1. rs-ZnO with 2.08% Zr and 2.08% charge-compensating vacancies on the cation sites, cell and ions relaxed to zero stress, single Zn₄₆ZrO₄₈ SQS cell: DFT-LDA (remark: not checked against measurements) lattice constant a 4.220 Å
2. OH-terminated anatase TiO₂(001) with 4.7 terminal OH groups per nm², reaction O-Ti(NMe2)3* → O-TiH(NMe2)2* + MeN=CH2 (β-hydride elimination; following O-H* + Ti(NMe2)4 → O-Ti(NMe2)3* + HNMe2; the grafted Ti is bonded to one O of the surface), surface supercell of 1.28 nm²: r2SCAN+rVV10 (remark: the starting surface has a lower form) zero-point correction to ΔE_rxn, to the separated products -0.21 eV
3. protonolysis reaction IrCl₃(g) + N₂H₄(g) → Ir(NH₂NH)Cl₂(g) + HCl(g): PW6B95-D3(BJ)//ωB97X-D3(BJ) (remark: the same calculation in ωB97M-V missed its lab check on activation energies; strong spin-orbit coupling is left out) ΔHTS (T = 298 K, triplet, step 1/2, rel. to separated reactants) -51.2 kJ mol⁻¹
4. substitutional Re on the Sn site in freestanding 1T-SnS₂ monolayer: HSE06 hybrid DFT (remark: such sites, shapes and spins missed their lab check) N_↑ − N_↓ (q = -2) 1 Bohr magnetons, distance from Re to the nearest S atom, charge state q = -2 2.39 Å, Bader charge of the Re atom in charge state -2 1.25 e
5. reaction SiH3Cl* → SiH3* + Cl* on Si-terminated IrSi(011) (axes b < a < c) precovered with 2.5 CH2CHCH2 per nm², A = 1.57 nm²: optB88-vdW//rev-vdW-DF2 (remark: not checked against measurements) energy of reaction with all species adsorbed separately -1.46 eV
6. zinc-blende AlAs (space group F-43m), vacancy of As, net spin 1 μB at charge 0 and 0 μB at charge -1: HSE06 hybrid DFT (remark: one charge is never the lowest (negative U)) mass-weighted atomic displacement between the relaxed 0 and -1 charge states 3.68 amu^½ Å, maximum ionic displacement between the 0 and -1 charge states 0.24 Å
7. aqueous cleavage of the Si-O bond of Si(OH)₃-OB(OH)₂ (a cluster model of borosilicate glass) by HF₂⁻ with NH₄⁺, reactants plus 3 explicit H2O, preformed etchant complex conc. 1 M, associative mechanism: ωB97M-V/C-PCM//B3LYP-D4 (remark: this method missed its lab check; the change with temperature is unreliable) log10 of the Eyring rate constant per bond (s⁻¹) at 80 °C and 1 M preassociated etchant 5.2
8. elementary step Si₃H₈* ⟶ SiH₃SiH₂* + SiH₃* on CoSi₂(111) (Si termination) precovered with 3.6 CO/nm², A = 1.12 nm²: r2SCAN+rVV10//rev-vdW-DF2 (remark: not checked against measurements; an adsorbed state may be short-lived) energy of reaction with all species adsorbed separately -1.21 eV
9. W substituting for Al at the Σ3 (112)[11̄0] symmetric tilt grain boundary of L1₂ Al₃Sc, number of solute atoms per unit GB area = 0.61 nm⁻²: r2SCAN meta-GGA (remark: not checked against measurements) most-stable-site segregation energy, bulk Al₃Sc same-site reference, negative when bound -0.69 eV
10. ZnO, Zn-site Pd, charge +2, spin 1, about C3v symmetry, nucleus: Zn with 4 O at 1.94 to 2.01 Å, 3.37 Å from the atom with the most spin, mean of 6 alike: DD-PBE0 on HSE06 geometries (remark: the isotropic part lacks core polarization) isotropic hyperfine coupling constant of ⁶⁷Zn -3.41 MHz, ⁶⁷Zn anisotropic hyperfine constant b (A∥ = a + 2b) 0.74 MHz
11. protonolysis reaction Sn(CH₃)₄(g) + CH₃OH(g) → Sn(CH₃O)(CH₃)₃(g) + CH₄(g): CCSD(T)//ωB97X-D3(BJ) enthalpy of reaction at 298 K -54.1 kJ mol⁻¹
12. the reaction MoOCl4* → MoCl4* + O* on Mo(321) precovered with 7.2 CO per nm², 1.11 nm² cell: RPBE//rev-vdW-DF2 (remark: the saddle has no imaginary mode on a rigid slab; the layer rearranges into a higher form than its reference, and a lower one may exist; the clean surface's value is doubtful; further bonds break past the saddle) transition-state energy relative to that on the clean surface, both referenced to the gas phase 2.43 eV
13. non-crystalline InGaZnO₄ formed by cooling at 270 kelvin per picosecond, Zn atom (neighbours O at 2.00, 2.01 and 2.02 Å; H at 1.68 Å; nearest metal Zn at 3.05 Å; 1.68 Å from the defect) at two interstitial H from a split H2 (charge 0; as one H on metal and a hydroxyl; the metals nearest to either H are Zn at 1.7 Å, In at 2.1 Å, Zn at 2.5 Å, Zn at 2.5 Å and In at 2.7 Å): LAK on r2SCAN geometries (remark: such values missed their lab check; a learned potential made the glass) ⁶⁷Zn C_Q -6.8 MHz, asymmetry parameter η of the electric field gradient tensor 0.16
14. bare Ta(110), C atom (bonded to H and 2 C, and to 2 Ta of the surface) of intact adsorbed acetylacetone (enol), coverage 0.81 per nm²: PBEsol ΔSCF on r2SCAN+rVV10 geometries (remark: not checked against measurements) core-level C 1s binding-energy shift (relative to C bonded to H and 2 C in gaseous Hacac, after adding the adsorbate-free surface's work function) -0.95 eV
15. amorphous mixed oxide of indium, gallium and zinc in the atomic proportions 1:4:1, O atom (bonded to 1 In, 2 Ga and 1 Zn; 3.23 Å from the defect) at interstitial H (charge -1; as a hydroxyl; nearest metals Ga at 2.4 Å, In at 2.7 Å, Ga at 3.0 Å, Ga at 3.3 Å and Ga at 3.4 Å): LAK on r2SCAN geometries (remark: such values missed their lab check; a learned potential made the glass; metals trap two of the electrons, and in HSE06 such forms are almost never as stable as charge +1; includes a lasting rearrangement of the glass) NQCC C_Q for ¹⁷O -1.35 MHz
16. amorphous In-Ga-Zn oxide (In:Ga:Zn = 2:1:3), Zn atom (neighbours O at 1.89, 1.94, 1.97 and 2.05 Å; nearest metal Zn at 2.73 Å; 2.72 Å from the defect) at interstitial H (charge +1; as a hydroxyl; nearest metals Ga at 2.4 Å, In at 2.5 Å, Zn at 2.6 Å, Zn at 2.7 Å and In at 3.2 Å): r2SCAN ΔSCF (remark: not checked against measurements; a learned potential made the glass; includes a lasting rearrangement of the glass; without the cell's charged background, about 0.2 eV higher per unit of positive charge) Zn 2p core-level binding energy shift relative to the Zn average in the defect-free film 0.16 eV
17. a-Ga-Zn-O (cation ratio Ga:Zn = 1:5), Ga atom (bonded to 4 O; 3.41 Å from the defect) at interstitial H (charge -1; as H on metal; nearest metals Zn at 1.7 Å, Zn at 1.8 Å, Zn at 2.9 Å, Zn at 3.0 Å and Ga at 3.1 Å): r2SCAN meta-GGA (remark: such values missed their lab check; a learned potential made the glass; usually not the lowest form at this charge) NQCC C_Q for Ga-71 16.4 MHz, asymmetry parameter η of the electric field gradient tensor 0.36
18. niobium-doped P6₃mc ZnO with 1.39% substitution on the zinc sublattice (5.9×10²⁰ dopant atoms/cm³), supercell with periodic neutral dopants, lattice constants from r2SCAN for the undoped host, m site, no spin-orbit: LAK on r2SCAN geometries (remark: the same calculation in HSE06 missed its lab check; another form is close in energy, and other methods may prefer it) optical band gap widening of the undoped host with the same number of electrons in the rigid-band model 1.319 eV, optical mass for the same number of electrons added to the frozen bands of the undoped host 0.469 m₀, unscreened free-carrier plasma energy from rigid filling of the undoped host's conduction bands to the same electron concentration 1.86 eV
19. TiSi (space group Pnma), Ti-site K: r2SCAN meta-GGA (remark: not checked against measurements) solution energy of K relative to bulk K and bulk Ti 6.22 eV
20. CH₃OH* → CH₃O* + H* on Ir(211) at a MeCp precoverage of 1.6 nm⁻², A = 1.82 nm²: harmonic transition-state theory on optB88-vdW//rev-vdW-DF2 (remark: the same calculation in rev-vdW-DF2 missed its lab check on clean surfaces' barriers) log10 of the forward rate constant in s⁻¹ at 200 °C 9.8, log10 of the forward rate constant in s⁻¹ at 300 °C 10.3, log10 of the forward rate constant in s⁻¹ at 400 °C 10.7, log10 of the backward rate constant in site⁻¹ s⁻¹ at 300 °C and unit coverages 3.3
21. O vacancy near the interface in Hf₀.₅Zr₀.₅O₂/SiO₂/Si(001), 0.9 Å into the amorphous SiO2 from interface 2, the first interface of SiO2 with Hf0.5Zr0.5O2, at a site bonded to 1 Si + 1 Zr, Fermi level at the VBM of Si, against O2 molecules: HSE06 hybrid DFT (remark: one site in one model; includes a wider rearrangement of the stack; not checked against measurements) E^f (q = +2) 2.35 eV
22. glassy HfF₄, ligand transfer F* + CCl4 → Cl* + CFCl3, which hands Cl to a top Hf atom (originally bonded to 6 F), cell area 1.39 nm²: transition-state theory on ωB97M-V//r2SCAN+rVV10 (remark: r2SCAN+rVV10 missed its lab check on barriers; one site of one small amorphous model; the saddle may be that of another motion) log10 of the rate per vacant site in s⁻¹ for barrier crossing from the gas phase, 1 Torr and 150 °C -2.5, log10 of the rate per vacant site in s⁻¹ for barrier crossing from the gas phase, 1 Torr and 250 °C -1.8, log10 of the rate per vacant site in s⁻¹ for barrier crossing from the gas phase, 1 Torr and 350 °C -1.2, log10 of the kinetic constant in s⁻¹ for the adsorbed molecule passing over the barrier at 150 °C 3.3, log10 of the kinetic constant in s⁻¹ for the adsorbed molecule passing over the barrier at 250 °C 5.0, log10 of the kinetic constant in s⁻¹ for the adsorbed molecule passing over the barrier at 350 °C 6.2
23. bare (111)-oriented rhodium surface, ordered monolayer of the alcohol C18H38O (R-OH → RO* + ½ H2, R = octadecyl), packing density 5.36 molecules/nm², 1 per supercell: optB88-vdW on rev-vdW-DF2 geometries (remark: this kind of calculation missed its lab check; such changes were mostly too negative; noisy by about 0.05 eV) coating-induced work function change -1.61 eV
24. Y-doped wurtzite AlN with Y on 33.3% of cation sites, (0001) thin film, in-plane biaxial strain +1%, one Al₃₂Y₁₆N₄₈ quasirandom supercell, homogeneous ferroelectric switching along the path through the planar h-BN-like configuration: r2SCAN meta-GGA (remark: the same calculation in r2SCAN+rVV10 missed its lab check; real films switch at far lower fields) theoretical intrinsic coercivity from the steepest slope of the polarization-reversal path, forward 26.9 MV/cm, backward intrinsic coercive field (maximum-slope estimate from the switching path) 27.3 MV/cm